DFT results

With DFT (PBEsol), we obtain for the (112̄0) PtCuAl₃ surface [P3m1] (6.3 Å thick film) a mean distance to the closest neighbouring atom of 2.484 angstrom, a slab thickness between the outermost nuclei of 4.376 angstrom and a separation of the closest pair of atoms of 2.453 angstrom. With DFT (PBEsol), we obtain for the (0001) Mn₃Sn surface [P6₃/mmc] (4.2 Å thick film) a mean distance to the closest neighbouring atom of 2.521 angstrom, a slab thickness between the outermost nuclei of 3.008 angstrom and a separation of the closest pair of atoms of 2.446 angstrom. Calculations on the (001) rock-salt HfN surface (9.1 Å thick film) with DFT (PBE) yield a mean distance to the closest neighbouring atom of 2.196 angstrom, a slab thickness between the outermost nuclei of 6.904 angstrom and a separation of the closest pair of atoms of 2.114 angstrom. With DFT (PBE), we obtain for the (110) inverse Heusler Cr₂CoAl surface (6.1 Å thick film) (remark: doubtful) a mean distance to the closest neighbouring atom of 2.397 angstrom, a slab thickness between the outermost nuclei of 4.560 angstrom and a separation of the closest pair of atoms of 2.343 angstrom. Calculations on a sheet of In5GaTe3Se3 [Cm] (1 layer) with r2SCAN+D3(BJ) yield a mean distance to the closest neighbouring atom of 2.637 angstrom, a thickness d from the bottommost to the topmost atom of 5.589 angstrom, a lattice parameter a of 7.144 angstrom and a b of 12.33 angstrom. With rev-vdW-DF2, we obtain for a sheet of 2H-WTe2 [P63/mmc] (2 layers) a mean distance to the closest neighbouring atom of 2.742 angstrom, a thickness d from the bottommost to the topmost atom of 10.72 angstrom and an average spacing between adjacent layers of 7.073 angstrom. With DFT (PBE), we obtain for the (110) InLiO surface [P4/mmm] (6.4 Å thick film) a mean distance to the closest neighbouring atom of 2.128 angstrom, a slab thickness between the outermost nuclei of 4.676 angstrom and a separation of the closest pair of atoms of 1.957 angstrom. Calculations on the (10-10) surface of Sc2InN3 [P-3m1] (11.3 Å film) with DFT (PBE) yield a mean distance to the closest neighbouring atom of 2.135 angstrom, a slab thickness between the outermost nuclei of 10.16 angstrom and a separation of the closest pair of atoms of 1.999 angstrom. With r2SCAN meta-GGA, we obtain for the (100) LaScGe surface [I4/mmm] (8.6 Å thick film) a mean distance to the closest neighbouring atom of 2.931 angstrom, a slab thickness between the outermost nuclei of 7.317 angstrom and a separation of the closest pair of atoms of 2.772 angstrom. With DFT (PBEsol), we obtain for the (112̄0) CoCuSn₂ surface [P3̄m1] (4.0 Å thick film) a mean distance to the closest neighbouring atom of 2.492 angstrom, a slab thickness between the outermost nuclei of 2.820 angstrom and a separation of the closest pair of atoms of 2.480 angstrom. Calculations on the (11-20) surface of Zn2STe [R3m] (4.0 Å film) with DFT (PBEsol) yield a mean distance to the closest neighbouring atom of 2.329 angstrom, a slab thickness between the outermost nuclei of 2.848 angstrom and a separation of the closest pair of atoms of 2.247 angstrom. With DFT (PBE), we obtain for the (010) surface of SnGeO4 [P21/c] (4.7 Å film) a mean distance to the closest neighbouring atom of 1.887 angstrom, a slab thickness between the outermost nuclei of 4.370 angstrom and a separation of the closest pair of atoms of 1.826 angstrom. With DFT (PBE), we obtain for the (112̄0) TaNbFe₄Al₂ surface [R3̄m] (6.3 Å thick film) (remark: doubtful) a mean distance to the closest neighbouring atom of 2.492 angstrom, a slab thickness between the outermost nuclei of 4.404 angstrom and a separation of the closest pair of atoms of 2.437 angstrom. With DFT (PBE), we obtain for the (11-20) surface of Hg2SeTe [P3m1] (4.6 Å film) a mean distance to the closest neighbouring atom of 2.653 angstrom, a slab thickness between the outermost nuclei of 2.984 angstrom and a separation of the closest pair of atoms of 2.602 angstrom. Calculations on the (001) surface of LiMgN [Pnma] (12.5 Å film) with DFT (PBEsol) yield a mean distance to the closest neighbouring atom of 2.028 angstrom, a slab thickness between the outermost nuclei of 11.83 angstrom and a separation of the closest pair of atoms of 1.826 angstrom. Calculations on an isolated sheet of CrCl₃ [P3₂12] (2L) with rev-vdW-DF2 yield a mean distance to the closest neighbouring atom of 2.342 angstrom, a thickness d from the bottommost to the topmost atom of 8.859 angstrom and an average spacing between adjacent layers of 6.190 angstrom. With DFT (PBE), we obtain for the (010) Pd₇Ga₃ surface [C2/m] (4.1 Å thick film) a mean distance to the closest neighbouring atom of 2.527 angstrom, a slab thickness between the outermost nuclei of 2.865 angstrom and a separation of the closest pair of atoms of 2.498 angstrom. Calculations on the (010) Ag₂PdO₂ surface [Immm] (9.1 Å thick film) with r2SCAN meta-GGA yield a mean distance to the closest neighbouring atom of 2.140 angstrom, a slab thickness between the outermost nuclei of 6.835 angstrom and a separation of the closest pair of atoms of 2.037 angstrom. Calculations on a sheet of PbSeO3 [P21/m] (1 layer) with rVV10 yield a mean distance to the closest neighbouring atom of 1.859 angstrom, a thickness d from the bottommost to the topmost atom of 2.703 angstrom, a lattice parameter a of 5.970 angstrom and a b of 6.839 angstrom. Calculations on the (010) surface of WMo [Cmmm] (11.2 Å film) with DFT (PBE) yield a mean distance to the closest neighbouring atom of 2.687 angstrom, a slab thickness between the outermost nuclei of 8.809 angstrom and a separation of the closest pair of atoms of 2.671 angstrom. Calculations on the (110) chalcopyrite In₀.₅Ga₀.₅P surface (4.0 Å thick film) with DFT (PBEsol) yield a mean distance to the closest neighbouring atom of 2.344 angstrom, a slab thickness between the outermost nuclei of 2.684 angstrom and a separation of the closest pair of atoms of 2.287 angstrom. With DFT (PBE), we obtain for the (11-20) surface of NiAl [R-3m] (4.1 Å film) a mean distance to the closest neighbouring atom of 2.472 angstrom, a slab thickness between the outermost nuclei of 2.837 angstrom and a separation of the closest pair of atoms of 2.429 angstrom. Calculations on the (100) MgCu₂SnSe₄ surface [C2/m] (19.0 Å thick film) with DFT (PBE) yield a mean distance to the closest neighbouring atom of 2.559 angstrom, a slab thickness between the outermost nuclei of 16.27 angstrom and a separation of the closest pair of atoms of 2.463 angstrom. Calculations on the (001) Ta₂NbC₃ surface [Immm] (9.4 Å thick film) with DFT (PBEsol) yield a mean distance to the closest neighbouring atom of 2.160 angstrom, a slab thickness between the outermost nuclei of 7.900 angstrom and a separation of the closest pair of atoms of 2.084 angstrom.